| compound | case | method | remark | barrier height from the adsorbed reactant to the transition state [eV] |
|---|---|---|---|---|
| RhCl(PF3)2(ads) → RhCl(PF3)(ads) + PF3(ads) on Al-covered Rh(111), initial Al coverage 11.4 atoms nm⁻² | 1.57 nm² surface supercell | RPBE//rev-vdW-DF2 | the surface itself rearranges; the layer rearranges into a lower form than its reference; an adsorbed state may be short-lived; it may split as it lands; counts from the reactant's rearranged layer; the top may be too high, as its layer is in a higher form than the reactant's; the search may have missed a lower arrangement of the layer | 1.09 |
| elementary step cyclo[C(CH2CH3)CH2CH2CH2CH2]* → cyclo[C(CH2CH3)CH2CH2CH2CH]* + H* on the Ir(100) surface | - | rev-vdW-DF2 | this method missed its lab check | 0.20 |